{"compound": "WO(C2H5)F3* → WO(C2H4)F3* + H* on W(110)", "method": "rev-vdW-DF2", "remark": "this method missed its lab check", "activation energy from the adsorbed reactant [eV]": 0.76}